Simulation summary

When La6MgIn in P-6m2 is calculated with r2SCAN, the bulk elastic modulus is 30 GPa.

We ran r²SCAN+U on Bi2CuO4 in P4/ncc, no. 130 and found that its density is 8.57 g/cm3 and its formation energy with respect to competing phases is -29 meV per atom. Measurements on it find a density of 8.64 g/cm³ (kusachiite, X-ray density).

When AgBr2 in P4/nmm, no. 129 is calculated with rev-vdW-DF2, the volume is 26.3 Å3/atom.

We ran r2SCAN on TiTa4Fe6Sb5 in I-4, no. 82 and found that its density is 10.81 g/cm3, its formation energy with respect to competing phases is 82 meV per atom, its energy of cohesion is 4.96 eV atom⁻¹ and its density of states at the Fermi level is 0.11 per eV per atom.